DFT results

According to PBE+D3(BJ), substitutional bismuth on the tellurium site in ordered In0.5Ga0.5Se0.75Te0.25 (P3m1, no. 156) (substituted fraction x = 1/4) has a ΔE_sub of 1.0 eV. At the PBE level, As substituting for Te in Cd2SeTe (P3m1) (1 in 9) shows a ΔE_sub of 1.4 eV. According to LAK, N substituting for S in GeSnSTe (R3m) (1 in 7) (remark: doubtful: it includes the strain energy of another functional's geometry) has a ΔE_sub of 2.7 eV. According to PBE, substitutional silver on the nickel site in Ni4Fe (C2/m, no. 12) (substituted fraction x = 1/24) has a ΔE_sub of 1.2 eV. According to PET-MAD-S 1.6 (machine-learned potential), Pb substituting for Ga (next to 3 As and 1 Sb) in InGa2AsSb2 (P3m1) (1 in 8) has a ΔE_sub of 0.8 eV. At the PET-OMat-S (machine-learned potential) level, substitutional zirconium on the tin site in a sheet of SnSe2 (substituted fraction x = 1/12) shows a ΔE_sub of -2.6 eV. At the r²SCAN+rVV10 level, substitutional nitrogen on the sulfur site (6-fold site) in FeCsS2 (Imm2, no. 44) (substituted fraction x = 1/16) (remark: doubtful: it includes the strain energy of another functional's geometry) shows a ΔE_sub of 2.5 eV. According to PET-OMat-S (machine-learned potential), Al substituting for Ge in GeSi5 (P2/m) (1 in 4) has a ΔE_sub of 0.5 eV. According to r²SCAN, substitutional tantalum on the zirconium site in C16 NiZr2 (substituted fraction x = 1/16) (remark: doubtful: it includes the strain energy of another functional's geometry) has a ΔE_sub of 0.4 eV. At the PET-OMAD-S+D3(BJ) (machine-learned potential) level, substitutional phosphorus on the selenium site (2-fold site) in Sb2Se3 (Pnma, no. 62) (substituted fraction x = 1/24) shows a ΔE_sub of 1.1 eV. At the PBEsol level, substitutional chlorine on the sulfur site (site 3 of 4) in Al2Zn3S6 (R3, no. 146) (substituted fraction x = 1/18) shows a ΔE_sub of 1.5 eV. According to BLYP, substitutional cobalt on the vanadium site in VTi2N3 (I4/mmm, no. 139) (substituted fraction x = 1/5) (remark: doubtful: it includes the strain energy of another functional's geometry) has a ΔE_sub of 2.8 eV. At the PBE level, substitutional tungsten on the zirconium site (site 1 of 2) in MoZr4C5 (R-3m, no. 166) (substituted fraction x = 1/12) shows a ΔE_sub of 2.0 eV. At the r²SCAN level, substitutional tantalum on the niobium site in NbTl3Se4 (I-43m, no. 217) (substituted fraction x = 1/4) (remark: doubtful: it includes the strain energy of another functional's geometry) shows a ΔE_sub of 0.0 eV. At the revPBE level, Si substituting for As (next to 3 Al and 1 Ga) in Ga2AlAs2Sb (P3m1) (1 in 8) (remark: doubtful: it includes the strain energy of another functional's geometry) shows a ΔE_sub of 1.4 eV. According to MACE-MPA-0 (machine-learned potential), substitutional zinc on the aluminum site (site 2 of 3) in Al3In3PAs5 (P3m1, no. 156) (substituted fraction x = 1/9) has a ΔE_sub of 0.6 eV.